Formula & Space group & Theory & Highest spin moment of any atom [μ_B] \\
\hline
RbRuCl6 & R-3m & optB88-vdW & 1.772 \\